Simulation summary

Sc6PtCu5 (Cmmm) was studied in GGA-PBEsol, where its lowest optical phonon at the zone centre (negative if imaginary) equals 44.30 cm⁻¹.